compound	space group	case	functional	result
NdAsO4	I41/a	-	N12-SX	largest spin moment on one atom 2.848 μB
B2 TiCo	Pm-3m	Sc_Ti defect, 1 out of 16	r2SCAN	density of states within about 0.4 eV of the Fermi level 0.594 states/eV per atom; spin polarisation near the Fermi level 62.04 %; net spin moment of the cell 13.32 μB; largest spin moment on one atom 1.403 μB